First-principles data

1. SrBe2N2 in I4/mcm: DFT (r2SCAN) m*_e along the lightest axis 0.24 m0, electron effective mass in the heaviest direction 0.69 m0, conduction-band density of states effective mass 0.48 m0, vertical energy gap from the conduction band edge to the next band up 1.33 eV, smallest vertical gap to the next band up among states near the conduction band edge 1.13 eV, smallest principal effective mass of holes 1.70 m0
2. ZrCu₂S₃ in Pmma: DFT (r2SCAN) m*_e along the lightest axis 0.40 m0, electron effective mass in the heaviest direction 1.11 m0, conduction-band density of states effective mass 0.52 m0, vertical energy gap from the conduction band edge to the next band up 0.36 eV, smallest vertical gap to the next band up among states near the conduction band edge 0.21 eV, absolute CBM offset between spin channels 0.00 eV
3. ErSeI in Pmmn: DFT (r2SCAN) m*_e along the lightest axis 0.68 m0, electron effective mass in the heaviest direction 1.81 m0, conduction-band density of states effective mass 2.17 m0, vertical energy gap from the conduction band edge to the next band up 0.04 eV, smallest vertical gap to the next band up among states near the conduction band edge 0.00 eV, smallest principal effective mass of holes 0.65 m0
4. Zr₂PdSe₄ in Pm: DFT (r2SCAN) m*_e along the lightest axis 0.31 m0, electron effective mass in the heaviest direction 1.13 m0, conduction-band density of states effective mass 0.52 m0, vertical energy gap from the conduction band edge to the next band up 0.31 eV, smallest vertical gap to the next band up among states near the conduction band edge 0.24 eV, smallest principal effective mass of holes 0.31 m0